magnesia, H-Ti pair (H(i)–Ti(Mg)), C3v-symmetric defect, net charge +1 by r2SCAN → bond length r(H–Ti) in the defect centre 1.558 Å, total spin magnetic moment 0 μ_B